* NaSnP (space group P3m1): PBEsol E_f -0.3 eV/atom
* rhombohedral Mg5STe4 (space group R3m): MS1 (remark: doubtful: it includes the strain energy of another functional's geometry) E_f -1.0 eV/atom
* monoclinic GeO8S2 (space group C2/m): PBEsol+D3(BJ) E_f -1.4 eV/atom
* tetragonal I4K2Te (space group I4/mmm): rSCAN E_f -1.1 eV/atom
* rhombohedral As3Mg4Na (space group R-3m): mBEEF E_f -0.7 eV/atom
* Sr2Y (space group I4/mmm): PBEsol E_f 0.2 eV/atom
* monoclinic HgI4Pb2 (space group C2/m): SOGGA11 (remark: doubtful: it includes the strain energy of another functional's geometry) E_f -0.5 eV/atom
* rhombohedral AlAsCdS (space group R3m): WC E_f -0.6 eV/atom
* monoclinic CaO5SiTi (space group C2/c): r2SCAN+D3(BJ)-ATM E_f -3.4 eV/atom [expt.: CaO5SiTi (P21/c): formation enthalpy = -2603.3 kJ/mol (298 K)]
* trigonal ReSSe3Ti (space group P3m1): rVV10 E_f -0.6 eV/atom
* KSnAs (space group R3m): LDA E_f -0.4 eV/atom
* orthorhombic Se5Sn4Sr (space group Immm): OFR2 (remark: doubtful: it includes the strain energy of another functional's geometry) E_f -0.8 eV/atom
* tetragonal GaMg2Sn (space group I4/mmm): r2SCAN E_f -0.1 eV/atom
* hexagonal Al3AuMg3Si2 (space group P-62m): rSCAN (remark: doubtful: it includes the strain energy of another functional's geometry) E_f -0.3 eV/atom
* monoclinic Mg4S2SeTe (space group Pm): PET-OMat-S (machine-learned potential) E_f -1.2 eV/atom
* W4Si3Ge (space group C2/m): PET-MAD-S 1.6 (machine-learned potential) E_f 0.1 eV/atom